First-principles data

At the r2SCAN level, high-pressure orthorhombic WO₂ shows a shear modulus of 136 GPa and a Young's modulus of 343 GPa. According to r2SCAN, Ge₃₁Si (space group I-43m) has a shear modulus of 56 GPa and a Young's modulus of 133 GPa. At the PBEsol level, TlSbO₂ (space group Pbcm) shows a shear modulus of 14 GPa and a Young's modulus of 34 GPa. At the r2SCAN level, CoAs2 (space group P21/c) shows a shear modulus of 104 GPa and a Young's modulus of 252 GPa.